First-principles data

Q: What does r2SCAN+rVV10 give for F2 on an a-InGaZnO4 surface with an OH density of 6.9 nm⁻² (coverage 0.86 per nm², reacted: split into F (on Ga and Zn) and F (on Ga), 1 F-F bond opened) (remark: one small patch, and a learned potential made the glass; the surface is metastable, as it has a lower form)?
A: The shortest F-Zn bond length between adsorbate and surface is 2.09 Å, the shortest F-Ga bond length between adsorbate and surface is 1.78 Å and the closest H···F hydrogen-bonding contact, surface O-H as donor is 2.01 Å.